NbAuAl (No. 187), (11-20) surface, 13.1 Å film | LDA | density of states within about 0.2 eV of the Fermi level: 0.647 states/eV per atom
GeBiTe3 (No. 2) | r²SCAN+rVV10 | density of states within about 0.4 eV of the Fermi level: 0.454 states/eV per atom
Ga3Al4P2As5 (No. 160), neutral Ga self-interstitial (Ga_i), 56-atom cell, from the pure elements | r²SCAN (remark: doubtful) | formation energy: 3.46 eV
TaV2C2 (No. 166), Zr atom occupying a vanadium lattice site (Zr_V), 1 in 14 | PBEsol | density of states within about 0.4 eV of the Fermi level: 0.519 states/eV per atom